Calculated properties

crystal  space group  case  functional  remark  top zone-centre optical mode [cm^-1]
InAl₅As₃Bi₃  #156  -  r²SCAN  without LO-TO splitting  357
TiTa₂Nb₃  #123  cell parameters taken from TiTa₂Mo₃  r²SCAN  without LO-TO splitting  238
ordered Ba₀.₅Sr₀.₅SO₃  #148  cell parameters taken from BaSrSe₂O₆  PBEsol  without LO-TO splitting  912
Hf₄CuGa  #97  cell parameters taken from Ta₄CuGa  HSE06  without LO-TO splitting  286
WCo  #51  -  PBEsol  without LO-TO splitting  269
CsNa₂Bi  #59  at 1.5 GPa  PET-OMAD-S (machine-learned potential)  doubtful: the result may have an error that comes from the set-up or the analysis; without LO-TO splitting  139
MgSn₂Sb₂  #36  -  PBEsol  without LO-TO splitting  205
half-Heusler ZrRuTe  -  -  PET-OMat-S (machine-learned potential)  without LO-TO splitting  204
Sr2Ca2Mg2AsP3  Cm  +0.75% shear strain between [001] and [010]  PBEsol  without LO-TO splitting  345
Na2HgSe2  I4/mmm  +1.6% biaxial strain in the (001) plane  PBEsol  without LO-TO splitting  257
D019 WCo3  P63/mmc  -  PET-OMat-S (machine-learned potential)  without LO-TO splitting  298
ordered Ga₀.₅Al₀.₅As  #160  -  r²SCAN  without LO-TO splitting  379
MgInBr2Cl  P4/mmm  +3% uniaxial strain along [110]  HSE06  without LO-TO splitting  319
AlBP₂  #115  -  HSE06  without LO-TO splitting  723
AgInSb  #69  -  PBEsol  without LO-TO splitting  171
V7Pt  I4/mmm  -  HSE06  without LO-TO splitting  340
Al2SbBi  I-42d  -  PBEsol  without LO-TO splitting  325
ordered Al₀.₅Ga₀.₅OCl  #25  -  r²SCAN+D3(BJ)  without LO-TO splitting  782
LuRhH6  R-3m  -  PBEsol  without LO-TO splitting  2018
Al4NP2Bi  P-4m2  -  LDA  without LO-TO splitting  487
MgCdSnS₃  #156  +1% biaxial strain parallel to (112̄0), zero out-of-plane strain  PBEsol  without LO-TO splitting  283
B₃AlN₂As₂  #8  -  r²SCAN  without LO-TO splitting  893
WRu₂Zn  #225  at 5 GPa  HSE06  without LO-TO splitting  268
bismuth oxyselenide (Bi₂O₂Se)  #139  -  r²SCAN  without LO-TO splitting  434
CaAuZn₂Si  #107  uniaxial strain ∥ [100]: -2.4%  PET-OMAD-S (machine-learned potential)  without LO-TO splitting  340
Sb2OSeS  P1  -  LDA  without LO-TO splitting  607
NiCuAl  Imma  on the lattice of TiCuAl  r²SCAN  without LO-TO splitting  503
SnGe₄Si  #44  at 3 GPa  MACE-MPA-0 (machine-learned potential)  without LO-TO splitting  351
ordered Hf₀.₅Zr₁.₅Pd  #99  at 8 GPa  PBEsol  without LO-TO splitting  242
Mg3Hg2Se5  I-4m2  -  r²SCAN  without LO-TO splitting  316
Ti₂Sn₃S₇Se₃  #156  -  rVV10  without LO-TO splitting  342
CaRhAlSi₂  #119  -  HSE06  without LO-TO splitting  427